Simulation summary

Formula & Space group & Functional & Wulff shape elongation & Wulff shape flatness & Area fraction of the dominant facet family in the Wulff shape [%] & Average surface energy of the equilibrium crystal shape [J/m2] & E_f of a 5 nm nanoparticle [eV atom⁻¹] & Sphericity Ψ of the equilibrium particle shape \\
\hline
Pd2CdAl & P4/mmm, tetragonal & r²SCAN & 1 & 1.08 & 43 & 1.293 & -0.564 & 0.94 \\